DFT results

With r²SCAN+rVV10, we obtain for RuBr3 (space group P63/mcm, #193) a ħω_p (intraband, unscreened) of 1.97 eV, a lowest unscreened intraband plasma energy over electric-field directions of 0.88 eV, a lowest plasmon frequency of 1.25 eV, an optical transparency window width ΔE above the plasmon of 0.59 eV, a total solar absorptance of an opaque surface of 74 % and a T_lum (film thickness 10 nm) of 59 %. With DFT (r2SCAN), we obtain for Mg8Pt2Cu (space group Immm, #71) a ħω_p (intraband, unscreened) of 5.63 eV, a lowest unscreened intraband plasma energy over electric-field directions of 4.63 eV, a lowest plasmon frequency of 12.40 eV, a plasmonic figure of merit −ε′/ε″ at 633 nm of 0.89, a total solar absorptance of an opaque surface of 26 % and a T_lum (film thickness 10 nm) of 28 %.